{"formula": "trigonal GeZr2S3Se3", "sg": "P3m1, no. 156", "xc": "r²SCAN+rVV10", "remark": "without LO-TO splitting", "highest Γ-point phonon frequency [1/cm]": 343}
{"formula": "orthorhombic TiTaCu2", "sg": "Pmmm, no. 47", "xc": "DFT (PBEsol)", "remark": "without LO-TO splitting", "highest Γ-point phonon frequency [1/cm]": 269}
{"formula": "monoclinic InGaBAlP4", "sg": "Pm, no. 6", "xc": "DFT (PBEsol)", "remark": "without LO-TO splitting", "highest Γ-point phonon frequency [1/cm]": 625}
{"formula": "trigonal InSiS3", "sg": "P-31m, no. 162", "case": "-1% biaxial strain in the (0001) plane", "xc": "HSE06+D3", "remark": "without LO-TO splitting", "highest Γ-point phonon frequency [1/cm]": 607}
{"formula": "orthorhombic MnFeInGa", "sg": "Pmmm, no. 47", "case": "-1% biaxial strain in the (010) plane", "xc": "r2SCAN meta-GGA", "remark": "without LO-TO splitting", "highest Γ-point phonon frequency [1/cm]": 229}
{"formula": "orthorhombic In3Al2P2As3", "sg": "Imm2, no. 44", "case": "+4.5% shear strain between [100] and [001]", "xc": "r2SCAN meta-GGA", "remark": "without LO-TO splitting", "highest Γ-point phonon frequency [1/cm]": 403}
{"formula": "orthorhombic NbNi2", "sg": "Immm, no. 71", "xc": "PET-OMat-S (machine-learned potential)", "remark": "without LO-TO splitting", "highest Γ-point phonon frequency [1/cm]": 228}
{"formula": "hexagonal InVSe2", "sg": "P-6m2, no. 187", "case": "+0.75% shear strain between [0001] and [1-100]", "xc": "r2SCAN meta-GGA", "remark": "without LO-TO splitting", "highest Γ-point phonon frequency [1/cm]": 378}
{"formula": "tetragonal Ba10CaLa", "sg": "I4/mmm, no. 139", "case": "-2% biaxial strain in the (100) plane", "xc": "MACE-MPA-0 (machine-learned potential)", "remark": "without LO-TO splitting", "highest Γ-point phonon frequency [1/cm]": 114}
{"formula": "orthorhombic EuMnSbF", "sg": "Pmmn, no. 59", "case": "at 4.5 GPa", "xc": "r2SCAN meta-GGA", "remark": "without LO-TO splitting", "highest Γ-point phonon frequency [1/cm]": 283}
{"formula": "tetragonal NbNi4", "sg": "I4/m, no. 87", "xc": "HISS", "remark": "without LO-TO splitting", "highest Γ-point phonon frequency [1/cm]": 249}
{"formula": "tetragonal CaRh2TlSi", "sg": "I4mm, no. 107", "case": "at 5 GPa", "xc": "r2SCAN meta-GGA", "remark": "without LO-TO splitting", "highest Γ-point phonon frequency [1/cm]": 397}